Hf3Zr5N2 (Ibam), neutral N vacancy / DFT-r2SCAN / net moment change per monovacancy (ΔM<sub>vac</sub>): 0.00 Bohr magnetons
full-Heusler Ru<sub>2</sub>VSi, non-spin-polarized / DFT-r2SCAN / E<sub>form</sub>: -0.60 eV per atom
Ba1 Ca1 Pt4 U2 (P2/c) / DFT-r2SCAN / net spin moment: 0.00 μB/atom
Hf3 Mg1 N1 (Cmcm) / DFT-r2SCAN / theoretical density: 10.73 g cm⁻³ / E<sub>hull</sub> (compound itself excluded from the hull): 99 meV per atom / cohesive energy E<sub>c</sub>: 5.86 eV per atom / total DOS at the Fermi energy: 0.52 per eV per atom
Ba1 Mn1 O2 (P3<sub>1</sub>21) / r2SCANh / maximum local magnetic moment: 3.73 Bohr magnetons / saturation magnetisation μ_0M_s: 0.00 T / energetic preference for ferromagnetism over the lowest-lying alternative ordering: -113 meV per magnetic atom
Bi1 Ca2 I1 (C2/c) / r2SCAN+rVV10 / K<sub>0</sub>: 29 GPa
Al1 In1 O3 (P6<sub>3</sub>/mmc) / DFT-r2SCAN / shear modulus G: 99 GPa / Young modulus: 256 GPa
B20 CoSi (P213), dilute Pt solute / DFT-r2SCAN / heat of solution of platinum on the silicon sublattice: 1.33 eV / enthalpy of solution of Pt substituting for Si at the solubility limit: 2.01 eV / relaxation volume of Pt on the Si site: 9.2 Å^3
Li1 Nd1 Se2 (R-3m), substitutional As impurity at the Se site (As<sub>Se</sub>) / r2SCAN+rVV10, against HSE06's band edges (remark: 4f levels left out) / dopant acceptor ionization energy E<sub>A</sub> − E<sub>V</sub>: 0.76 eV / deepest defect transition level, from the nearer of the VBM and CBM: 0.76 eV
Al2 Ba1 La2 O9 Ti1 (P3c1) / DFT-HSE06 / calculated E<sub>g</sub>: 4.71 eV
Y<sub>2</sub>O<sub>2</sub>Te (yttrium oxytelluride) (I4/mmm) / r2SCAN+rVV10 / E<sub>form</sub>: -3.30 eV per atom
NiPb (P4/nmm), (001) surface, no spin / DFT-r2SCAN / work function φ: 4.01 eV